Task: estimate the r2SCAN result for SrZnAsO (P-3m1).
Answer: electron effective mass m* 0.17 m0

Task: estimate the r2SCAN result for GdYAg<sub>2</sub>Se<sub>4</sub> (Cmm2, No. 35).
Answer: electron effective mass m* 0.42 m0

Task: estimate the r2SCAN+rVV10 result for C<sub>12</sub>H<sub>24</sub>Si<sub>3</sub> (Fdd2, No. 43).
Answer: electron effective mass m* 4.00 m0

Q: What does r2SCAN+rVV10 give for K3Tm3US8 (R-3m, No. 166)?
A: The electron effective mass m* is 10.00 m0.

Task: estimate the r2SCAN+rVV10 result for scheelite-type NH4ReO4 (I41/a).
Answer: electron effective mass m* 3.30 m0

Task: estimate the r2SCAN result for La<sub>3</sub>EuHf<sub>4</sub>O<sub>14</sub> (R-3m, No. 166).
Answer: electron effective mass m* 15.00 m0

Task: estimate the r2SCAN result for RbTlCdF<sub>4</sub> (I4mm, No. 107).
Answer: electron effective mass m* 0.59 m0

Q: What does r2SCAN give for Zr(AsO<sub>4</sub>)F (C2/m, No. 12)?
A: The electron effective mass m* is 1.80 m0.